First-principles data

Crystal	Space group	Theory	Average distance from the Y site to its 8 nearest neighbors [Å]
LiY2RuO6	P21/c	r2SCAN	2.417
Li4YSc3Te8	No. 12	HSE06	3.139